Calculated properties

formula, system, method, remark, result
reaction Rh(EtCp)(cod)* → Rh(cyclo[CH2CH2CHCHCH2CHCHCH])(EtCp)* + H* on Rh(211), "cod: 1,5-cyclooctadiene", harmonic transition-state theory on RPBE//rev-vdW-DF2, "an adsorbate's ring lies on the surface, and has nearly left its metal", "common logarithm of the rate constant of the back reaction in s⁻¹ per site, at 300 °C and unit coverages 0.9"
the reaction SiH2I2* → SiH2I* + I* on Ni-terminated δ-Ni2Si(100) (axes b < a < c) precovered with 2.9 PF3 per nm², 1.05 nm² cell, harmonic transition-state theory on optB88-vdW//rev-vdW-DF2, "the same calculation in rev-vdW-DF2 missed its lab check on clean surfaces' barriers; the layer rearranges into a higher form than its reference, and a lower one may exist", "common logarithm of the rate constant of the back reaction in s⁻¹ per site, at 300 °C and unit coverages 3.2; decadic logarithm of the reactive sticking coefficient at 300 °C in the absence of blocking by the layer 0.0"
step HCOOH* → COOH* + H* on hfac-precovered Ru(0001) (1.3 hfac/nm²), "1.59 nm² cell, hfac: hexafluoroacetylacetonate", harmonic transition-state theory on RPBE//rev-vdW-DF2, -, "common logarithm of the rate constant of the back reaction in s⁻¹ per site, at 300 °C and unit coverages 4.4"
the reaction H2O* → OH* + H* on Mo(110) precovered with 12.5 CO per nm², 1.12 nm² cell, harmonic transition-state theory on RPBE//rev-vdW-DF2, -, "common logarithm of the rate constant of the back reaction in s⁻¹ per site, at 300 °C and unit coverages 1.6"
reaction Ir(EtCp)(chd)* + H* → Ir(chd)* + EtCpH* on Ir(100), "EtCpH: 1-ethylcyclopentadiene, chd: 1,3-cyclohexadiene", harmonic transition-state theory on RPBE//rev-vdW-DF2, "only an estimate, as no saddle converged", "common logarithm of the rate constant of the back reaction in s⁻¹ per site, at 300 °C and unit coverages -14.1"
dissociation of adsorbed Si3H8 into SiH3SiHSiH3* and H* on the Ru/Si-terminated (110) surface of CsCl-type RuSi at an O precoverage of 12.3 nm⁻², slab cell with a surface area of 0.97 nm², harmonic transition-state theory on rev-vdW-DF2, "this method missed its lab check on clean surfaces' barriers; the surface itself rearranges; an adsorbed state may be short-lived; the layer rearranges into a lower form than its reference; the layer has a lower arrangement that the search missed; the barrier may be too high, as the path starts above the reactants' lowest state; counts from the reactant's rearranged layer; the top may be too high, as its layer is in a higher form than the reactant's; the search may have missed a lower arrangement of the layer; may include a further rebuilding of the surface; a lower path, on which other bonds change too, may exist", "common logarithm of the rate constant of the back reaction in s⁻¹ per site, at 300 °C and unit coverages 3.2"
the reaction Al(CH2CHCH2)I2* → AlI2* + CH2CHCH2* on Al-terminated NiAl(100), -, harmonic transition-state theory on RPBE//rev-vdW-DF2, an adsorbate has partly split, "common logarithm of the rate constant of the back reaction in s⁻¹ per site, at 300 °C and unit coverages 6.1"
reaction CuI* → Cu* + I* on Al-terminated θ-CuAl2(001) precovered with 6.8 I per nm², slab cell with a surface area of 1.46 nm², harmonic transition-state theory on RPBE//rev-vdW-DF2, "the surface itself rearranges; an adsorbed atom has sunk below the surface; an adsorbed state may be short-lived; the saddle has no imaginary mode on a rigid slab; the saddle is mainly another motion than the bond's breaking; may be too fast, as any rise to the separated fragments isn't counted; a reactant or product has no intact minimum", "common logarithm of the rate constant of the back reaction in s⁻¹ per site, at 300 °C and unit coverages 11.2"
surface reaction SiH3N(C(CH3)(NCH(CH3)2))(CH(CH3)2)(ads) → iPr-amd(ads) + SiH3(ads) on the Co/Si termination of CoSi2(110), "iPr-amd: N,N'-diisopropylacetamidinate", harmonic transition-state theory on r2SCAN+rVV10//rev-vdW-DF2, "the same calculation in rev-vdW-DF2 missed its lab check on barriers; the path may rise further; it probably has a faster way to split; only an estimate, as no saddle converged", "common logarithm of the rate constant of the back reaction in s⁻¹ per site, at 300 °C and unit coverages -4.6; log10 of the reaction probability per incident gas molecule at 300 °C -0.2"
reaction Si3H8* → SiH3SiHSiH3* + H* on Si-terminated NiSi2(111) precovered with 1.7 PF3 per nm², slab cell with a surface area of 1.15 nm², harmonic transition-state theory on rev-vdW-DF2, this method missed its lab check on clean surfaces' barriers; an adsorbed state may be short-lived, "common logarithm of the rate constant of the back reaction in s⁻¹ per site, at 300 °C and unit coverages 0.1"
Ir(CO)* → Ir* + CO* on the Si-terminated IrSi(011) surface (b < a < c setting) with 15.3 Si nm⁻² preadsorbed, slab cell with a surface area of 1.57 nm², harmonic transition-state theory on RPBE//rev-vdW-DF2, "the surface itself rearranges; an adsorbed state may be short-lived; the barrier may be far too high, as the path may not begin at the reactant's lowest pose; the layer is metastable; only an estimate, as no saddle converged", "common logarithm of the rate constant of the back reaction in s⁻¹ per site, at 300 °C and unit coverages 13.1"
reaction AlH(CH3)2* → Al(CH3)2* + H* on Al-terminated RuAl(100) precovered with 6.5 CH3 per nm², slab cell with a surface area of 1.07 nm², harmonic transition-state theory on RPBE//rev-vdW-DF2, "the layer rearranges into a higher form than its reference, and a lower one may exist; an adsorbed state may be short-lived; the barrier may be too high, as the path starts above the reactants' lowest state", "common logarithm of the rate constant of the back reaction in s⁻¹ per site, at 300 °C and unit coverages 4.3"
"SiHCl3* → SiHCl2* + Cl* on Br-precovered, Si-terminated tetragonal WSi2(112) (6.4 Br/nm²)", slab cell with a surface area of 1.24 nm², harmonic transition-state theory on rev-vdW-DF2, "this method missed its lab check on clean surfaces' barriers; the surface itself rearranges; the layer rearranges into a higher form than its reference, and a lower one may exist; the layer has a lower arrangement that the search missed; the barrier may be too high, as the path starts above the reactants' lowest state", "common logarithm of the rate constant of the back reaction in s⁻¹ per site, at 300 °C and unit coverages -1.9"
reaction SiH4* → SiH3* + H* on Si-terminated NbSi2(10-12) precovered with 3.9 N(CH3)2 per nm², slab cell with a surface area of 1.53 nm², harmonic transition-state theory on RPBE//rev-vdW-DF2, "the layer rearranges into a higher form than its reference, and a lower one may exist", "common logarithm of the rate constant of the back reaction in s⁻¹ per site, at 300 °C and unit coverages 9.3"
elementary step Si3H8* ⟶ SiH3SiH2* + SiH3* on Mo3Si(110) (Si termination) precovered with 3.0 CO/nm², slab cell with a surface area of 1.35 nm², harmonic transition-state theory on r2SCAN+rVV10//rev-vdW-DF2, the same calculation in rev-vdW-DF2 missed its lab check on clean surfaces' barriers; an adsorbate has partly split, "common logarithm of the rate constant of the back reaction in s⁻¹ per site, at 300 °C and unit coverages -1.5"
reaction Ti(N(CH3)2)2Cl2* → Ti(N(CH3)2)Cl2* + N(CH3)2* on Si-terminated C49-TiSi2(021) (axes a < c < b), -, harmonic transition-state theory on RPBE//rev-vdW-DF2, -, "common logarithm of the rate constant of the back reaction in s⁻¹ per site, at 300 °C and unit coverages 4.1; log10 of the reaction probability per incident gas molecule at 300 °C -15.3"
SiH2Cl2* → SiH2Cl* + Cl* on Co/Si-terminated CoSi(100) with 3.2 Me-amd per nm², "1.56 nm² cell, Me-amd: N,N'-dimethylacetamidinate", harmonic transition-state theory on rev-vdW-DF2, this method missed its lab check on clean surfaces' barriers; the layer rearranges into a lower form than its reference; the layer has a lower arrangement that the search missed, "common logarithm of the rate constant of the back reaction in s⁻¹ per site, at 300 °C and unit coverages 1.4"
the reaction Ta(CH3O)4(NH2)* → Ta(CH3O)4* + NH2* on N-terminated ε-TaN(10-11), -, harmonic transition-state theory on optB88-vdW//rev-vdW-DF2, the same calculation in rev-vdW-DF2 missed its lab check on barriers, "common logarithm of the rate constant of the back reaction in s⁻¹ per site, at 300 °C and unit coverages -3.7"
the reaction SiHCl3* → SiHCl2* + Cl* on Ni/Si-terminated NiSi(111) precovered with 1.3 iPr-amd per nm², "1.54 nm² cell, iPr-amd: N,N'-diisopropylacetamidinate", harmonic transition-state theory on RPBE//rev-vdW-DF2, "a lower path, on which other bonds change too, may exist", "common logarithm of the rate constant of the back reaction in s⁻¹ per site, at 300 °C and unit coverages -8.1; decadic logarithm of the reactive sticking coefficient at 300 °C in the absence of blocking by the layer -22.6"
the reaction Mo(NH2)Cp2* + H* → Mo(NH2)(Cp)* + CpH* on Mo/N-terminated β-Mo2N(001), -, harmonic transition-state theory on RPBE//rev-vdW-DF2, "only an estimate, as no saddle converged", "common logarithm of the rate constant of the back reaction in s⁻¹ per site, at 300 °C and unit coverages -9.8"